zinc-blende MgTe, biaxial ε<sub>∥</sub> = +0.5%, (110) plane
functional: HSE06@PBE
calculated E<sub>g</sub> (direct): 3.179 eV
lab value: unstrained MgTe (zincblende, F-43m): band gap 3.4 eV (direct, low temperature)